Calculated properties

freestanding ZrO2 membrane with (111) faces and 2 cation layers, derived from the polar oIII polymorph (Pca2_1), polar axis along c, 1×2 cell, 1 O²⁻ moved from the negative to the positive face per 92 Å² cell, face polarity as cut by PBEsol on r²SCAN+rVV10 geometries (remark: not checked against measurements) -> energy of the crystal that it was cut from relative to the bulk monoclinic (P21/c) phase 52.3 meV per cation
a free-standing (111) film of 5 cation layers cut from polar orthorhombic (Pca21) Hf0.5Zr0.5O2, polar axis c, Hf and Zr in alternate planes, with 1 × (O replaced by 2 F) on each face per 45 Å² cell by one-shot HSE06 on r²SCAN+rVV10 orbitals and geometries (remark: not checked against measurements) -> energy of the crystal that it was cut from relative to the bulk monoclinic (P21/c) phase 66.1 meV per cation, change in ionisation energy from the bare film (from the bulk band edge, mean of both faces) 0.87 eV
a free-standing (101) film of 8 cation layers cut from polar orthorhombic (Pca21) HfO2, polar axis c, with 1 HF taken up on each face per 36 Å² cell by r²SCAN on r²SCAN+rVV10 geometries (remark: not checked against measurements) -> energy of the crystal that it was cut from relative to the bulk monoclinic (P21/c) phase 61.7 meV per cation